Simulation summary

the lead tin sulfide PbSnS2 (P4/mmm) was studied in PET-OMAD-S (machine-learned potential), where its formation energy equals -0.50 eV per atom. Within SevenNet-l3i5 (machine-learned potential), LaScCN2O2 (P3m1) is found to have a formation energy of -2.06 eV per atom. the magnesium tungsten nitride MgWN2 (P63mc) was studied in r²SCAN+SOC, where its formation energy equals -0.71 eV per atom. VAu3 (I4/mmm) was studied in PBEsol (remark: not the ground state), where its formation energy equals 0.03 eV per atom. Within r2SCAN, Pb2SiC (P3m1) is found to have a formation energy of 0.64 eV per atom. Mg4LaY (F-43m) was studied in mBEEF, where its formation energy equals -0.12 eV per atom. A15 Ti3Ir (Pm-3n) was studied in HSE06, where its formation energy equals -0.61 eV per atom. Within r²SCAN-L, Zr3Pt2NiGa3 (P-62m) (remark: doubtful: it includes the strain energy of another functional's geometry) is found to have a formation energy of -0.87 eV per atom. Zr3Pt3Ge2C (I-4m2) was studied in mBEEF, where its formation energy equals -0.66 eV per atom. Within PBEsol, the magnesium cadmium zinc oxide MgCd3Zn2O6 (P3m1) is found to have a formation energy of -1.40 eV per atom. MgCd3O4 (P-43m) was studied in PBEsol, where its formation energy equals -1.41 eV per atom. Ge3Si3C2 (Cm) was studied in r²SCAN+SOC, where its formation energy equals 0.25 eV per atom. Within r2SCAN, the cadmium nickel silicide Cd2Ni3Si (R-3m) is found to have a formation energy of -0.21 eV per atom. Within PBEsol, intermetallic Zr4Au (I4/mmm) is found to have a formation energy of -0.26 eV per atom. ordered Mg0.5Cd0.5O (I-42d) was studied in HSE06, where its formation energy equals -1.85 eV per atom. Within SCAN+rVV10, the magnesium beryllium mercury telluride Mg2BeHgTe4 (P-42m) is found to have a formation energy of -0.59 eV per atom. Zr2PdAu (Fm-3m) was studied in r2SCAN, where its formation energy equals -0.53 eV per atom. intermetallic MgYAl4 (P-3m1) was studied in PBEsol, where its formation energy equals -0.28 eV per atom. Within HSE06, ordered Hf2In0.5Ga0.5N (P-6m2) is found to have a formation energy of -1.12 eV per atom. Within PBEsol, Sr3NF3 (Pm-3m) is found to have a formation energy of -2.73 eV per atom. TaSiC2 (R3m) was studied in PBEsol, where its formation energy equals 0.09 eV per atom. Within SevenNet-0 (machine-learned potential), CsGeSbI6 (P312) is found to have a formation energy of -0.79 eV per atom. Within LDA, AgCuHgPbSe4 (I-4) (remark: doubtful: it includes the strain energy of another functional's geometry) is found to have a formation energy of -0.09 eV per atom. Within rVV10, the indium gallium selenide In2GaSe3 (C2/m) is found to have a formation energy of -0.48 eV per atom.